DFT results

SrCaZrTiO₆ [P-42c] by DFT-LDA -> average volume per atom 12.0 Å³ per atom
Bi4S3Te3, sheet, +2.4% biaxial strain in its plane by GLLB-SC -> conduction-band effective mass 0.16 m_0
BaPb₂Zr₃O₉ [Amm2] by PET-OMAD-S (machine-learned potential) -> average volume per atom 14.5 Å³ per atom
diaboleite (H₄Pb₂CuO₄Cl₂), -1% (001) biaxial strain by DFT (PBEsol) -> lattice strain Δd/d0 of the (001) planes 0.801 %